AlInS3 [P63/mmc, no. 194] by LDA -> theoretical widest DOS gap near the Fermi level E_F 1.193 eV, theoretical E_LUMO − E_HOMO 1.193 eV
NaLiY2O4 [P21] by PBE0@PBE -> theoretical widest DOS gap near the Fermi level E_F 6.753 eV, theoretical E_LUMO − E_HOMO 6.753 eV